formula & case & method & remark & result \\
\hline
C_O-H complex near the a-SiO$_{2}$/a-InGaZnO$_{4}$ interface & 4.0 Å from interface 1 on the amorphous InGaZnO$_{4}$ side & HSE06 & one site in one model; its depth differs with its charge & spin-only total magnetic moment of the supercell, charge state +4 1 μB; maximum on-site spin moment from Hirshfeld partitioning, on In, charge state +4 0.40 μB \\
O_i near the SiO$_{2}$/4H-SiC interface, polar (0001) and (000-1) faces & 3.1 Å into the amorphous SiO2 from interface 1, the Si face, (0001), of 4H-SiC against SiO2, bonded to 1 O + 1 Si at charge 0, bonded to 2 Si at charge -2 & HSE06 & one site in one model & spin-only total magnetic moment of the supercell, charge state -1 1 μB; shortest bond distance from the O atom, to a neighbouring Si, charge state -1 1.778 Å; IAO partial charge on O (charge state -1) -0.68 e; maximum on-site spin moment from Hirshfeld partitioning, on O, charge state -1 0.54 μB \\
near-interface Ga_Hf in an a-HfO$_{2}$/a-In$_{3}$GaZn$_{2}$O$_{8}$ stack & 1.9 Å from interface 1 in a-HfO$_{2}$, coordinated by 8 O & HSE06 & one site in one model & spin-only total magnetic moment of the supercell, charge state +1 0.00 μB; shortest bond distance from the Ga atom, to a neighbouring O, charge state +1 1.835 Å; IAO partial charge on Ga (charge state +1) 1.00 e \\
V_N + 2H defect close to the Al$_{2}$O$_{3}$/GaN(0001) interface & at a depth of 1.5 Å in GaN, measured from interface 1 between its Ga face (0001) and Al$_{2}$O$_{3}$ & HSE06 & one site in one model; the passivant doesn't stay bonded at the defect; the defect moves or rebonds away from this site; its depth differs with its charge & spin-only total magnetic moment of the supercell, charge state +5 0.00 μB \\
V_O–H complex near the a-La$_{2}$O$_{3}$/a-SiO$_{2}$ interface & 2.4 Å from interface 1 on the amorphous La$_{2}$O$_{3}$ side & HSE06 & one site in one model & spin-only total magnetic moment of the supercell, charge state +1 0.00 μB; shortest bond distance from the H atom, to a neighbouring La, charge state +1 2.576 Å; IAO partial charge on H (charge state +1) -0.39 e \\
C dangling bond (backed by three Si) with added OH near the interface of Al2O3 on 4H-SiC(0001) & interface 2 (Al$_{2}$O$_{3}$ on the carbon face, (000-1), of 4H-SiC), 1.0 Å into the 4H-SiC & HSE06 & one site in one model; its depth differs with its charge & spin-only total magnetic moment of the supercell, charge state 0 0.00 μB \\
Ga_Si near the Si$_{3}$N$_{4}$/GaN polar-face interfaces & 2.6 Å inside the a-Si$_{3}$N$_{4}$ layer, measured from interface 1 with the Ga-face (0001) of GaN, site bonded to 4 N atoms & HSE06 & one site in one model; the defect moves or rebonds away from this site & spin-only total magnetic moment of the supercell, charge state 0 1 μB; shortest bond distance from the Ga atom, to a neighbouring N, charge state 0 1.753 Å; IAO partial charge on Ga (charge state 0) 0.90 e; maximum on-site spin moment from Hirshfeld partitioning, on N, charge state 0 0.58 μB \\
a Ge vacancy near the interface of SiO2 on Si0.75Ge0.25(001) strained to Si & 4.7 Å into the Si0.75Ge0.25 from interface 2, at a site bonded to 1 Ge + 3 Si & HSE06 & one site in one model; the defect moves or rebonds away from this site & spin-only total magnetic moment of the supercell, charge state -1 1 μB; minimum silicon–silicon separation across the vacancy in the -1 charge state 2.42 Å; maximum on-site spin moment from Hirshfeld partitioning, on Si, charge state -1 0.41 μB \\
N_O-H complex near the a-HfO$_{2}$/a-In$_{2}$O$_{3}$ interface & 2.3 Å from interface 1 on the amorphous In$_{2}$O$_{3}$ side & HSE06 & one site in one model; the passivant doesn't stay bonded at the defect; its depth differs with its charge & spin-only total magnetic moment of the supercell, charge state +5 1 μB; maximum on-site spin moment from Hirshfeld partitioning, on N, charge state +5 0.59 μB \\
an O vacancy with added N near the interface of Al2SiO5 on GaN(0001) & 0.8 Å into the amorphous Al2SiO5 from interface 1, the Ga face, (0001), of GaN against Al2SiO5 & HSE06 & one site in one model & spin-only total magnetic moment of the supercell, charge state +3 2 μB; shortest bond distance from the N atom, to a neighbouring O, charge state +3 1.236 Å; IAO partial charge on N (charge state +3) -0.13 e; maximum on-site spin moment from Hirshfeld partitioning, on N, charge state +3 0.99 μB \\
one N$_{2}$ molecule on suspended graphene containing a double vacancy whose 4 edge atoms are replaced by N & dissociatively chemisorbed & r²SCAN+rVV10 & one such state, which may not be the lowest & total magnetization 0.00 μB \\
In_P near the pseudomorphic In$_{0.5}$Ga$_{0.5}$As/InP(001) heterointerface & 8.1 Å deep in InP, measured from interface 1, 4-fold coordinated by In & HSE06 & one site in one model & spin-only total magnetic moment of the supercell, charge state -2 0.00 μB; nearest-neighbour distance of the In atom (In–In), q = -2 2.641 Å; IAO partial charge on In (charge state -2) -0.45 e \\